DFT results

r2SCAN ΔSCF on r2SCAN+rVV10 geometries gives a Hf atom (bonded to 4 O, and to 2 O of the surface) of intact adsorbed Hf(OiPr)4 on hydroxylated m-HfO$_{2}$(-111) with terminal and bridging OH coverages of 2.3 and 2.3 nm⁻² (θ = 0.57 nm⁻²) (remark: its lab check passed, but had no case like this; its calibration, in a metal, may not carry over; less sure for a transition metal in a compound) a core-level Hf 4f7/2 binding energy (from the vacuum level of the adsorbate-free surface, calibrated to one measured line) of 21.10 eV.